DFT results

Formula  Space group  Functional  Result
monoclinic Mn5C2  C2/c, No. 15  PBEsol+DMFT at 600 K with a fixed double counting  magnetic-ion share of the DMFT DOS at the gap edge where that share is smaller (0 if gapless or if a wide band sets the gap) 0.00 %
monoclinic KBC2NH9  P21/c, No. 14  HSE06+D3  magnetic moment per atom 0.00 Bohr magnetons per atom
Sr2SiO4  P-3m1  hybrid DFT (HSE06)  calculated direct band gap 4.35 eV; calculated band gap including spin-orbit coupling 3.93 eV
orthorhombic BaB2Se6  Cmce, No. 64  hybrid DFT (HSE06)  calculated direct band gap 2.71 eV